Simulation summary

compound	system	functional	remark	result
a-HfO2 with an OH site density of 6.7 sites/nm²	reaction [C7H8N]* + HfCl4 → Cl* + [C7H8N]HfCl3 at a full inhibitor layer of p-toluidine (bound by toluidine + OH* → C7H8N* + H2O; 4.2 per nm²), 1.19 nm² supercell	r2SCAN+rVV10	not checked against measurements; one patch of a glass that a learned potential made	ΔE_rxn (separated reactants → adsorbed products) -0.18 eV; overall energy change of reaction from isolated reactants to isolated products 0.63 eV
TiN(111), with a full layer of O in the places of the next N, and H on one O in three	reaction Ru(C6H6)(chd) → Ru(C6H6)* + chd (Ru(C6H6)(chd) = (benzene)(1,3-cyclohexadiene)ruthenium), 0.93 nm² cell	RPBE//r2SCAN+rVV10	r2SCAN+rVV10 missed its lab check on barriers; crowded by its periodic images; its electronic state is in doubt	E_TS − E_IS, with the adsorbed state as initial state (IS) 3.32 eV; saddle-point energy relative to the isolated reactants 3.50 eV